According to WC, Ta (Fm-3m) (remark: doubtful: the cell is unstable against strain in DFT) has a single-crystal elastic constant C11 of 112.3 GPa, a single-crystal elastic constant C12 of 257.2 GPa and a single-crystal elastic constant C44 of 48.97 GPa. At the PET-OMat-S (machine-learned potential) level, PtCuAl (F-43m) shows a single-crystal elastic constant C11 of 127.9 GPa, a single-crystal elastic constant C12 of 138.0 GPa and a single-crystal elastic constant C44 of -17.19 GPa. According to PET-OMat-S (machine-learned potential), In (I4/mmm) has a single-crystal elastic constant C11 of 55.09 GPa, a single-crystal elastic constant C12 of 17.08 GPa, a single-crystal elastic constant C13 of 31.40 GPa, a single-crystal elastic constant C33 of 47.18 GPa and a single-crystal elastic constant C44 of 22.01 GPa. As measured, it has a C11 of 44.5 GPa (single crystal, 293 K), a C12 of 40.06 GPa (bct, single crystal, 300 K), a C13 of 41.5 GPa (body-centered tetragonal, single crystal, 298 K, adiabatic), a C33 of 44.4 GPa (single crystal, 293 K) and a C44 of 6.46 GPa (single crystal). At the PET-OMat-S (machine-learned potential) level, WCoAs (P4/nmm) shows a single-crystal elastic constant C11 of 207.6 GPa, a single-crystal elastic constant C12 of 252.2 GPa, a single-crystal elastic constant C13 of 156.4 GPa, a single-crystal elastic constant C33 of 353.8 GPa and a single-crystal elastic constant C44 of 72.44 GPa. According to SevenNet-l3i5 (machine-learned potential), Mg4CGe (P4/mmm) (remark: doubtful: the cell is unstable against strain in DFT) has a single-crystal elastic constant C11 of 100.3 GPa, a single-crystal elastic constant C12 of 47.86 GPa, a single-crystal elastic constant C13 of 35.63 GPa, a single-crystal elastic constant C33 of 156.8 GPa and a single-crystal elastic constant C44 of -1.65 GPa. At the PBEsol level, CoPt (Pm-3m) (remark: doubtful: the cell is unstable against strain in DFT) shows a single-crystal elastic constant C11 of 132.4 GPa, a single-crystal elastic constant C12 of 294.9 GPa and a single-crystal elastic constant C44 of 144.3 GPa. According to EAM (force field), TiTaAgCu2 (I4mm) has a single-crystal elastic constant C11 of 192.0 GPa, a single-crystal elastic constant C12 of 46.88 GPa, a single-crystal elastic constant C13 of 107.8 GPa, a single-crystal elastic constant C33 of 142.6 GPa and a single-crystal elastic constant C44 of 64.50 GPa. At the PET-MAD-S 1.6 (machine-learned potential) level, Pb3HgS4 (R-3m) shows a single-crystal elastic constant C11 of 34.95 GPa, a single-crystal elastic constant C12 of 99.81 GPa, a single-crystal elastic constant C13 of 46.91 GPa, a single-crystal elastic constant C33 of 84.83 GPa and a single-crystal elastic constant C44 of -42.57 GPa. According to MACE-MPA-0 (machine-learned potential), LaAlPAs (P3m1) has a single-crystal elastic constant C11 of 61.34 GPa, a single-crystal elastic constant C12 of 36.42 GPa, a single-crystal elastic constant C13 of 41.67 GPa, a single-crystal elastic constant C33 of 100.6 GPa and a single-crystal elastic constant C44 of -0.95 GPa. At the MACE-MPA-0 (machine-learned potential) level, Ru3Al (Fm-3m) shows a single-crystal elastic constant C11 of 259.3 GPa, a single-crystal elastic constant C12 of 293.5 GPa and a single-crystal elastic constant C44 of 119.5 GPa. At the PBE level, ScInSn (F-43m) (remark: doubtful: the cell is unstable against strain in DFT) shows a single-crystal elastic constant C11 of 26.98 GPa, a single-crystal elastic constant C12 of 52.16 GPa and a single-crystal elastic constant C44 of -22.68 GPa. At the PBE+D3(BJ) level, SnSSe (P3m1) (in the unit cell of GeSSe) (remark: doubtful) shows a single-crystal elastic constant C11 of 184.0 GPa. According to SevenNet-l3i5 (machine-learned potential), ordered CuSn0.5Ge0.5O3 (R3) has a single-crystal elastic constant C11 of 232.9 GPa, a single-crystal elastic constant C12 of 171.7 GPa, a single-crystal elastic constant C13 of 96.96 GPa, a single-crystal elastic constant C33 of 198.6 GPa and a single-crystal elastic constant C44 of -50.33 GPa. At the PBEsol level, LiAgCl2 (R-3m) shows a single-crystal elastic constant C11 of 29.03 GPa, a single-crystal elastic constant C12 of 10.55 GPa, a single-crystal elastic constant C13 of 17.73 GPa, a single-crystal elastic constant C33 of 126.2 GPa and a single-crystal elastic constant C44 of -1.56 GPa. According to PET-MAD-S 1.6 (machine-learned potential), Bi2O2S (I4/mmm) has a single-crystal elastic constant C11 of 173.0 GPa, a single-crystal elastic constant C12 of 73.81 GPa, a single-crystal elastic constant C13 of 44.37 GPa, a single-crystal elastic constant C33 of 145.2 GPa and a single-crystal elastic constant C44 of -1.93 GPa. At the MACE-MPA-0 (machine-learned potential) level, ScBiO2S (I4mm) shows a single-crystal elastic constant C11 of 186.5 GPa, a single-crystal elastic constant C12 of 58.55 GPa, a single-crystal elastic constant C13 of 32.17 GPa, a single-crystal elastic constant C33 of 142.2 GPa and a single-crystal elastic constant C44 of -95.38 GPa.